{"compound": "a-HfO2 (6.7 OH/nm²)", "system": "surface Hf atom (bonded to 6 O, and to N of the adsorbate; 3.1 Å below the adsorbate-free surface's top heavy atom) beside the adsorbed product of the step O-H* + O-Hf(C5H5)(NMe2)2* → (O)2Hf(C5H5)(NMe2)* + HNMe2 (earlier: HfCp(NMe2)3 binds at O-H and loses NMe2 as HNMe2), surface concentration Γ = 0.84 nm⁻²", "method": "PBEsol ΔSCF on r²SCAN+rVV10 geometries", "remark": "its lab check passed, but had no case like this; one small patch, and a learned potential made the glass; the product may have lower forms; less sure for a transition metal in a compound", "core-level Hf 4f7/2 binding-energy shift (relative to the substrate's own line) [eV]": 0.40}
{"compound": "CaF2", "space_group": "Fm-3m", "system": "P on F's site", "method": "hybrid DFT (HSE06)", "displacement of the P atom from the lattice site (charge +2) [Å]": 2.88}
{"compound": "gas-phase oxidative addition RhCp + HBr → RhHCpBr", "method": "ωB97X-D3(BJ)", "Hirshfeld charge on the Rh in the first reactant [e]": 0.23, "Br-H distance (reacting bond in the second reactant) [Å]": 1.42, "Br-H Mayer bond order (reacting bond in the second reactant)": 0.99, "Hirshfeld charge on the Br in the second reactant [e]": -0.10}
{"compound": "beta-Si3N4", "space_group": "P63/m", "system": "Bi on Si's site, charge 0, spin 1/2, about Cs symmetry, nucleus: Si with 4 N at 1.67 to 1.75 Å, 1.67 Å from the atom with the most spin, mean of 2 alike", "method": "hybrid DFT (HSE06)", "remark": "this charge is never the stable one", "net spin on the atom (in its Voronoi cell) [electrons]": 0.005, "net s spin on the atom (in its PAW sphere) [electrons]": -0.001, "net d spin on the atom (in its PAW sphere) [electrons]": 0.003}
{"compound": "unpassivated, adsorbate-free Si(001) surface, 2×1", "system": "reaction PH2C(CH3)3(g) → PHC(CH3)3* + H* (dissociative adsorption) at neighbouring atoms of two dimers in one row (bare Si and bare Si), 2.36 nm² supercell", "method": "transition-state theory on rev-vdW-DF2//r²SCAN+rVV10", "remark": "r2SCAN+rVV10 missed its lab check on barriers; the path was followed in a higher electronic state", "log10 of the rate constant of crossing the barrier in s⁻¹ (from the adsorbed state, 400 °C)": 9.1, "log10 of the rate constant of crossing the barrier in s⁻¹ (from the adsorbed state, 600 °C)": 10.0, "log10 of the rate constant of crossing the barrier in s⁻¹ (from the adsorbed state, 800 °C)": 10.6, "log10 of the rate constant of crossing the barrier in s⁻¹ (from the adsorbed state, 1000 °C)": 11.0}
{"compound": "monoclinic indium gallium zinc oxide", "space_group": "P2/m", "system": "lithium-tungsten pair (Li_Zn–W_In), Ga and Zn ordered in rows, charge +1, spin 1/2, on the In site with 6 O at a mean 2.19 Å, about C1 symmetry, nucleus: Ga with 5 O at 1.84 to 2.11 Å, 3.6 Å from the atom with the most spin", "method": "DD-PBE0 on HSE06 geometries", "remark": "sensitive to the k-mesh; the isotropic part lacks core polarization", "isotropic ⁶⁹Ga hyperfine coupling a [MHz]": 26.8, "axial ⁶⁹Ga hyperfine coupling b (A∥ = a + 2b) [MHz]": 1.47}
{"compound": "MoOCl4/N(CH3)2-covered tetragonal MoSi2(112) (Si-terminated, 3.2 N(CH3)2/nm²)", "system": "supercell area of 1.24 nm²", "method": "rev-vdW-DF2", "net Bader charge on the adsorbate [e]": -1.85, "work function change on adsorption [eV]": 1.06, "highest harmonic wavenumber of the adsorbate [cm-1]": 603}
{"compound": "one In atom on free-standing pristine graphene, at 6% biaxial tension", "method": "HSE06+rVV10 on r²SCAN+rVV10 geometries", "remark": "not checked against measurements", "barrier to pass through the sheet from where it lands [eV]": 8.98}
{"compound": "pristine Mo(110) after an uptake of 1.2 F atoms nm⁻²", "system": "recoil ejection of F from the surface, 5.442 eV primary knock-on atom F in the topmost position, 3 F–Mo bonds to the slab, directed along the normal toward vacuum, 0.84 nm² cell, 0 K, one simulation", "method": "r²SCAN molecular dynamics", "remark": "the fragment may still share charge with the slab where its flight was stopped", "force pulling the F back (at 7.44 fs) [eV/Å]": 2.42, "force pulling the F back (at 15.84 fs) [eV/Å]": 2.32, "force pulling the F back (at 24.03 fs) [eV/Å]": 1.79, "force pulling the F back (at 35.73 fs) [eV/Å]": 1.10, "force pulling the F back (at 49.63 fs) [eV/Å]": 0.40, "force pulling the F back (at 62.33 fs) [eV/Å]": 0.25}
{"compound": "Cu(111) (clean surface)", "system": "surface Cu atom (bonded to 9 Cu, and to N of the adsorbate; 0.1 Å above the adsorbate-free surface's top heavy atom; one of 3 alike) beside the adsorbed product of the step NMe2* → NMe* + CH3* (earlier: NMe2 is adsorbed alone), surface concentration Γ = 1.14 nm⁻²", "method": "RPBE ΔSCF on r²SCAN+rVV10 geometries", "remark": "its lab check passed, but had no case like this; the product may have lower forms", "core-level Cu 2p3/2 binding energy (from the Fermi level, calibrated to one measured line) [eV]": 932.60, "core-level Cu 2p3/2 binding-energy shift (relative to the substrate's own line) [eV]": -0.21}
{"compound": "monoclinic tungstic oxide", "space_group": "P2_1/c", "system": "substitutional rhenium impurity at the tungsten site", "method": "DFT (r2SCAN)", "distance from the Re atom to its nearest neighbour, O (charge +1) [Å]": 1.73, "displacement of the Re atom from the lattice site (charge +1) [Å]": 0.05}
{"compound": "TiN (100) (bare starting surface, added oxygen coverage 8.4 nm⁻²)", "system": "recoil ejection of N from the surface, PKA: N with 3 N–Ti bonds to the surface, depth from topmost atom: 2.26 Å, E_PKA = 10.14 eV, direction: outward normal, cell: 0.71 nm², temperature: 0 K, one trajectory", "method": "r²SCAN molecular dynamics", "rise of the N (at 4.65 fs) [Å]": 0.54, "rise of the N (at 9.81 fs) [Å]": 1.07, "rise of the N (at 14.86 fs) [Å]": 1.50, "rise of the N (at 23.07 fs) [Å]": 2.05, "rise of the N (at 32.5 fs) [Å]": 2.50, "rise of the N (at 52.29 fs) [Å]": 3.03}
{"compound": "Ni at the (10-13)[1-210] symmetric tilt grain boundary in hcp Ru", "system": "replacing Ru, 4.5 solute atoms per nm²", "method": "LAK + Landauer transport", "remark": "the same calculation in r2SCAN missed its lab check on pure metals' clean boundaries; may not be converged", "specific resistance added to the clean boundary's [fΩ m²]": 0.103, "specific resistance [fΩ m²]": 0.422, "mean electron reflection probability [%]": 42.7, "Landauer conductance per area [×10¹⁵ S/m²]": 1.012}
{"compound": "formation of [MoO(HPO4)(H2O)4] and H2O from [Mo(OH)4(H2O)2] and H3PO4 in aqueous solution", "system": "ligand, in any protonation state: phosphate", "method": "ωB97M-V/SMD//B3LYP-D4 with 12 explicit outer waters", "remark": "not checked against measurements, and ωB97M-V/SMD's mean absolute error on binding constants is 2.5 log units", "log10 of the equilibrium constant at 25 °C": 5.2, "standard Gibbs energy of reaction at 25 °C [kJ/mol]": -29.8}
{"compound": "a-InGaZnO (In:Ga:Zn = 1:1:4)", "system": "O atom (of those within 4 Å) whose 1s level changes most at an O vacancy holding one H (charge -1; with two electrons trapped on metals)", "method": "HSE06 ΔSCF on r²SCAN geometries", "remark": "not checked against measurements; a learned potential made the glass; most sites may ionize in a larger cell; some sites include a lasting rearrangement of the glass; most sites are probably less stable than at charge +1", "scatter (1σ) of the core-level O 1s binding-energy shift (over 22 sites) [eV]": 0.56}
{"compound": "α-cristobalite SiO2(101) with 4.9 OCH3 per nm²", "system": "surface C atom (bonded to 3 H, and to C of the adsorbate; 0.2 Å above the adsorbate-free surface's top heavy atom) beside reacted CO (turned into C2H3O (with CH3 from the slab, on O)), coverage 0.61 per nm²", "method": "PBEsol ΔSCF on r²SCAN+rVV10 geometries", "remark": "its lab check passed, but had no case like this; other products may be lower", "core-level C 1s binding energy (from the vacuum level of the adsorbate-free surface, calibrated to one measured line) [eV]": 289.83}